First-principles data

According to r2SCAN+rVV10, NaLiCd2Al2F12 (space group I41/acd) has a magnetic moment of 0.00 μB/atom. At the HSE06 hybrid DFT level, Ca7Cu8ZnO16 (space group P-4m2) shows a magnetic moment of 0.00 μB/atom. At the r2SCAN meta-GGA level, BaSc2Te4 (space group P2/m, No. 10) shows a magnetic moment of 0.00 μB/atom. According to r2SCAN meta-GGA, LiTa2O4N (space group Cmcm) has a magnetic moment of 0.00 μB/atom. At the r2SCAN meta-GGA level, AlOs2Re2V3 (space group I4/mmm, No. 139) shows a magnetic moment of 0.00 μB/atom. According to r2SCAN meta-GGA, Pb3Ru3O10 (space group I-4m2) has a magnetic moment of 0.00 μB/atom. According to r2SCAN+rVV10, Cs2PtSn3 (space group P-62m, No. 189) has a magnetic moment of 0.00 μB/atom. According to optB86b-vdW, As3Ba2La2 (space group R-3m, No. 166) has a magnetic moment of 0.00 μB/atom. At the r2SCAN meta-GGA level, AuBa5O66Ta24 (space group C2, No. 5) (remark: the magnetic order is undecided) shows a magnetic moment of 0.01 μB/atom. According to r2SCAN meta-GGA, GeN3Sr3 (space group R-3, No. 148) has a magnetic moment of 0.00 μB/atom. At the r2SCAN meta-GGA level, Ga10PdTi4Zn (space group Pmmm, No. 47) shows a magnetic moment of 0.00 μB/atom. According to r2SCAN meta-GGA, P2Si7Zn (space group I-4m2, No. 119) has a magnetic moment of 0.00 μB/atom.